First-principles data

Mn2FeZn [P4/mmm] | PET-OMat-S (machine-learned potential) (remark: doubtful: it relaxed to a cell whose proportions differ from the given one's by over 8%) | bulk modulus K: 86 GPa
In4AlP5 [Imm2] | PET-MAD-S 1.6 (machine-learned potential) | bulk modulus K: 67 GPa
YTaO4 [Cmc2_1] | PBEsol | bulk modulus K: 108 GPa
inverse Heusler Mn2FeAl [F-43m] | HSE12 (remark: doubtful) | bulk modulus K: 80 GPa
Sc2CF2 [R-3m] | rVV10 | bulk modulus K: 61 GPa
Zr2TiAu [P4/mmm] | EAM (force field) | bulk modulus K: 117 GPa
NiCu2Al [F-43m] | EAM (force field) | bulk modulus K: 110 GPa
LuInO3 [Imma] | PBEsol | bulk modulus K: 154 GPa
Rb2SeI4 [I4/mmm] | PBEsol | bulk modulus K: 9 GPa
La4Zr4BiPb3 [I4mm] | PBEsol | bulk modulus K: 65 GPa
Y2HfIn3 [P4/mmm] | PBEsol | bulk modulus K: 76 GPa
PbSi3Ge4 [R3m] | PBEsol | bulk modulus K: 64 GPa